DFT results

Ba<sub>3</sub>Cd<sub>2</sub>As<sub>4</sub>(010) slab (C2/m), 7.0 Å thick by RPBE (remark: doubtful: it includes the strain energy of another functional's geometry) → surface energy 0.64 J/m²
OsS<sub>2</sub> (osmium disulfide) (Pnnm), (100) slab, 4.5 Å thick by DFT (PBEsol) → surface energy 2.41 J/m²
Ga2AsP (Cm), (010) surface, 17.6 Å film by DFT (PBE) (remark: doubtful: it includes the strain energy of another functional's geometry) → surface energy 0.56 J/m²
alpha-Bi2Pd (C2/m), (001) surface, 11.2 Å film by DFT (PBE) → surface energy 0.39 J/m²